First-principles data

## GaMe3 adsorbed on bare WC(0001), ending in W, molecular adsorbate, areal density 1.14 nm⁻²
r2SCAN+rVV10 results
remark: at best metastable, as a reacted form is lower in r2SCAN+rVV10
shortest Ga-W bond length between adsorbate and surface: 2.71 Å
shortest C-W bond length between adsorbate and surface: 2.64 Å
shortest H-W bond length between adsorbate and surface: 2.21 Å
largest change in Ga-C bond length on adsorption: 0.050 Å
largest change in C-H bond length on adsorption: 0.024 Å